DFT (PBEsol) run on Cr₂GaN (R3m, rhombohedral), ferromagnetic finished: magnetic moment = 0.15 μ_B/atom
DFT (PBEsol) run on GdCuSTe (R-3m, rhombohedral), +1% axial strain in the [0001] direction finished: magnetic moment = 1.75 μ_B/atom
DFT (PBEsol) run on Mo₃InO₉ (P6mm, hexagonal), +3.6% strain along [0001], no Poisson relaxation finished: magnetic moment = 0.06 μ_B/atom
DFT (r2SCAN) run on RhCo2Ni8 (C2/m) finished: magnetic moment = 0.94 μ_B/atom
DFT (r2SCAN) run on Fe4Pd4Ni (I4/mmm) finished: magnetic moment = 1.58 μ_B/atom
DFT (PBEsol) run on Cu2GaTiS4 (I-4) finished: magnetic moment = 0.12 μ_B/atom
DFT-LDA run on HfZr₂VS₈ (C222, orthorhombic) finished: magnetic moment = 0.08 μ_B/atom
HISS run on Zr₃Co₃Zn₂Hg (Amm2, orthorhombic) finished: magnetic moment = 0.41 μ_B/atom
DFT (PBEsol) run on Ta₂Cr₂AlC₃ (P6₃/mmc, hexagonal), (0001)-plane biaxial strain: -0.5% finished: magnetic moment = 0.14 μ_B/atom
DFT-LDA run on Co₄V₂Si₃Ge (Amm2, orthorhombic) finished: magnetic moment = 0.00 μ_B/atom
BEEF-vdW run on CaCe2O4 (Fd-3m) finished: magnetic moment = 0.29 μ_B/atom
DFT (PBEsol) run on CoNi5 (P4/mmm) finished: magnetic moment = 0.79 μ_B/atom